[RPBE] diffusion of Mg along the fcc Cu Σ5 (210)[001] symmetric tilt GB (remark: the same calculation in r2SCAN missed its lab check; may depend on the cell's width): diffusion barrier of the Mg interstitial or interstitialcy along [1-20] = 1.30 eV